Computed values

We ran AM05 on Zn substituting for Mg in Ca2MgPt4Al3 (P-4m2) (1 in 4) and found that its electronic density of states near the Fermi level (within about 0.4 eV) is 0.442 states/eV per atom.

When La3Co2Ni4(010) (C2/m) (7.9 Å thin film) is calculated with r²SCAN, the mean nearest-neighbour (NN) spacing is 2.424 angstrom, the slab thickness between the outermost nuclei is 5.899 angstrom and the minimum distance between any two atoms is 2.190 angstrom.